compound & theory & remark & activation barrier from the adsorbed reactant [eV] & energy of the transition state relative to the gas-phase reactant [eV] \\
\hline
reaction NiCp2* → Ni(Cp)* + (Cp)* on Si-terminated NiSi2(111) & r²SCAN+rVV10//rev-vdW-DF2 & the same calculation in rev-vdW-DF2 missed its lab check; DFT didn't follow the whole path & 0.54 & -0.48 \\
Cl-transfer step from adsorbed SiHCl3 to the Rh(211) surface, SiHCl3* → SiHCl2* + Cl* & r²SCAN+rVV10//rev-vdW-DF2 & the same calculation in rev-vdW-DF2 missed its lab check; it probably has a faster way to split; the saddle is mainly another motion than the bond's breaking; the slab's lower magnetic state isn't used; further bonds break past the saddle & 0.09 & -1.06 \\
dissociation of adsorbed SiBr3CH3 into adsorbed SiBr3 and CH3 on Si-terminated hexagonal MoSi2(10-11) & rev-vdW-DF2 & this method missed its lab check & 1.80 & 1.25 \\
the reaction SiCl3I* → SiCl3* + I* on Si-terminated IrSi(011) (axes b < a < c) & r²SCAN+rVV10//rev-vdW-DF2 & the same calculation in rev-vdW-DF2 missed its lab check & 0.44 & -0.25 \\